α-cristobalite SiO2(101) with 4.9 single Si-OH groups per nm², reaction O-Hf(C5H5)(NMe2)2* + OH → O-Hf(C5H5)(NMe2)(OH)* + NMe2 (ligand's substitution by a radical; following O-H* + HfCp(NMe2)3 → O-Hf(C5H5)(NMe2)2* + HNMe2; the grafted Hf is bonded to one O of the surface), cell cross-section 1.63 nm² parallel to the surface by RPBE//r2SCAN+rVV10 (remark: not checked against measurements) => energy change on going from the separated reactants to the separated products -2.14 eV